Calculated properties

GaFe5 (space group Cmmm, no. 65) by MACE-MPA-0 (machine-learned potential) (remark: without LO-TO splitting) → maximum zone-center phonon frequency (no LO-TO splitting) 280 1/cm